{"formula": "PdPb2Cl6", "sg": "P2_1/c", "case": "n-type conduction", "xc": "r²SCAN + spin-orbit coupling", "remark": "The undoped crystal's own electrons and holes change the coefficient by 10 μV/K or more up to 10¹⁸ per cm³ at 900 K, and the second set's often at heavier doping and lower temperature too. Those values hang on the gap, and on giving electrons and holes the same relaxation time. r2SCAN usually makes a gap too narrow. HSE06 gives these bands a gap of 2.83 eV; The electrons are so heavy that they may hop rather than move in bands, which the calculation assumes", "highest power factor over relaxation time (300 K) [×10¹⁰ W/(m K² s)]": 11, "highest power factor over relaxation time (600 K) [×10¹⁰ W/(m K² s)]": 8.5, "highest power factor over relaxation time (900 K) [×10¹⁰ W/(m K² s)]": 6.3}
{"formula": "TaGa2SbO8", "sg": "Cmmm", "case": "n-type conduction", "xc": "HSE06 + spin-orbit coupling", "highest power factor over relaxation time (with a coefficient of at least 100 microvolt per K, 300 K) [×10¹⁰ W/(m K² s)]": 8.3}